{"compound": "normal Si-O bond close to the Si(001)/Si4O5N2 interface", "system": "1.4 Å into the amorphous Si4O5N2 from interface 1, total charge 0, reaction: among the atoms of Si-O + H2O, a step that breaks O-H and forms Si-O and O-H", "method": "HISS", "remark": "one path at one site in one model; an end point may not be fully relaxed; not checked against measurements", "IS energy referenced to the separated reactants, neutral site and gas-phase H2O [eV]": -0.21, "final-state energy, E_FS, with the bare neutral site and H2O in the gas phase as the energy zero [eV]": 0.63}
{"compound": "an O vacancy near the interface of amorphous Al2O3 on amorphous SiO2", "system": "6.1 Å into the amorphous SiO2 from interface 1, total charge 0, reaction: among the atoms of Si-Si + H2O, a step that breaks O-H and forms Si-H", "method": "r²SCAN", "remark": "one path at one site in one model; may include a change elsewhere in the stack; the start is hardly a minimum; not checked against measurements", "IS energy referenced to the separated reactants, neutral site and gas-phase H2O [eV]": -0.50}
{"compound": "a regular Si-N bond near the interface of Si3N4 on the polar faces of Al0.25Ga0.75N", "system": "1.1 Å into the amorphous Si3N4 from interface 2, the N face, (000-1), of Al0.25Ga0.75N against Si3N4, total charge 0, reaction: Si-N + H2O → Si-OH + H-N", "method": "RPBE", "remark": "one path at one site in one model; the bonds that change differ from those named; an end point may not be fully relaxed; may include a change elsewhere in the stack; not checked against measurements", "IS energy referenced to the separated reactants, neutral site and gas-phase H2O [eV]": 0.74}
{"compound": "near-interface Al-O bond (regular, non-defective) in the Al2O3/Si(001) stack", "system": "1.8 Å into the amorphous Al2O3 from interface 1, the upper (001) face of Si against Al2O3, total charge 0, reaction: Al-O + H2O → Al-OH + H-O", "method": "HSE06", "remark": "one path at one site in one model; an end point may not be fully relaxed; the path dips below its start; not checked against measurements", "IS energy referenced to the separated reactants, neutral site and gas-phase H2O [eV]": 0.20}